Computed values

The reaction Ge2H6(g) → Ge2H5* + H* (dissociative adsorption) at neighbouring atoms of two dimers in one row (bare Si and bare Si) on otherwise H-passivated Si(001)-2×1 surface (slab model with a 2.36 nm² lateral cell) was studied in r2SCAN+rVV10 (remark: not checked against measurements), where its adsorption energy before reaction (negative if bound) equals -0.43 eV and its reaction energy (from the separated reactants to the product) equals -2.73 eV.

The ligand transfer F* + SiCl3(CH3) → Cl* + SiFCl2(CH3), which hands Cl to a top Al atom (originally bonded to 2 O and 2 F) on amorphous Al2O3 surface with an F coverage of 7.2 nm⁻² (periodic surface cell, 1.11 nm² in area) was studied in ωB97M-V//r2SCAN+rVV10 (remark: not checked against measurements; one patch of a glass that a learned potential made; the surface is metastable, as it has a lower form), where its adsorption energy before reaction (negative if bound) equals -0.73 eV, its reaction energy (from the separated reactants to the separated products) equals -0.30 eV, its reaction energy (from the separated reactants to the adsorbed products, before desorption) equals -0.80 eV and its desorption energy of the gaseous product equals 0.50 eV.

The ligand transfer F* + Si(CH3)4 → CH3* + SiF(CH3)3, which hands CH3 to the added Al atom (originally bonded to 5 F) on α-AlF3(01-12) decorated with a single added AlF3 unit (periodic surface cell, 1.92 nm² in area) was studied in r2SCAN+rVV10 (remark: not checked against measurements), where its adsorption energy before reaction (negative if bound) equals -0.92 eV, its reaction energy (from the separated reactants to the adsorbed products, before desorption) equals -1.01 eV and its reaction energy (from the separated reactants to the separated products, in the surface's lowest form found) equals 0.17 eV.

Within HSE06-D3(BJ)//r2SCAN+rVV10, the etch step Cl2(g) → Cl (on the site's neighbour Ge and the site's own Ge) + Cl (on the site's own Ge), with the surface's Ge-Ge parted (the first reaction of Cl2 near the Ge-Si back bond of (*Ge)(*Si)GeCl2; once the site has reacted with 1 Cl2) on Cl-terminated Si0.5Ge0.5(100)-(2×1) with one Cl per dimer atom (at a site with one Ge that starts bonded to Cl at 2.18, Cl at 2.27, Si at 2.44 and Ge at 2.52 Å, 1.22 nm² cell) (remark: not checked against measurements; includes the strain of a crowded layer; one random arrangement of the alloy) is found to have an adsorption energy before reaction (negative if bound) of -0.20 eV and a reaction energy (from the separated reactants to the product) of -1.75 eV.

The reaction O-H* + Ta(NMe2)5 → O-Ta(NMe2)4* + HNMe2 (first ligand exchange) on amorphous HfO2 with 6.7 OH/nm² (slab model with a 1.19 nm² lateral cell) was studied in RPBE//r2SCAN+rVV10 (remark: not checked against measurements; a more strongly bound state lies off this path; one patch of a glass that a learned potential made), where its adsorption energy before reaction (negative if bound) equals 0.56 eV.

The etch step (*O)2(*S)SiF + HCl(g) → (*O)2SiClF + *SH (HCl breaking the Si-S back bond; S in place of one of the site's O neighbours) on α-cristobalite SiO2(101) surface with 4.9 single silanols/nm² (simulation box with 1.63 nm² in-plane area) was studied in rev-vdW-DF2//r2SCAN+rVV10 (remark: not checked against measurements), where its adsorption energy before reaction (negative if bound) equals -0.29 eV and its reaction energy (from the separated reactants to the product) equals 0.73 eV.

Within HSE06-D3(BJ)//r2SCAN+rVV10 with a ωB97M-V cluster correction, the reaction Si2H6(g) → SiH3* + SiH3* (dissociative adsorption) at two bonded surface atoms (bare Ge and bare Ge) on otherwise H-passivated Ge(110) surface (slab model with a 1.36 nm² lateral cell) (remark: not checked against measurements) is found to have an adsorption energy before reaction (negative if bound) of -0.50 eV and a reaction energy (from the separated reactants to the product) of -2.18 eV.

The reaction N-H* + Hf(NEtMe)4 → N-Hf(NEtMe)3* + HNEtMe (first ligand exchange) on NH2/H-terminated AlN(10-10), with one NH2 per surface Al and one H per surface N (slab model with a 0.93 nm² lateral cell) was studied in HSE06-D3(BJ)//r2SCAN+rVV10 (remark: not checked against measurements), where its adsorption energy before reaction (negative if bound) equals -1.31 eV, its reaction energy (from the separated reactants to the separated products) equals -0.87 eV, its reaction energy (from the separated reactants to the separated products, at the best site found) equals -1.18 eV, its reaction energy (from the separated reactants to the adsorbed products, before desorption) equals -0.93 eV and its desorption energy of the gaseous product equals 0.05 eV.